Calculated properties

PBE0@PBE run on MgZnO2 in F-43m finished: calculated band gap = 4.3 eV [expt.: Mg0.5Zn0.5O (alloy): band gap = 4.5 eV (film)]
revPBE+D3(BJ)+SOC run on Si2CGe in Pmn21, +0.75% biaxial strain in the (001) plane finished: calculated band gap = 0.0 eV